DFT results

With DD-r2SCAN, we obtain for Ta substituting for Hf (TaHf) in ferroelectric orthorhombic HfO₂ (net magnetization 0 μB (q = -3), 1 μB (q = -4)) (remark: such values missed their lab check) a luminescence band width at 0 K for capture of a hole by the defect with charge -4 of 0.40 eV.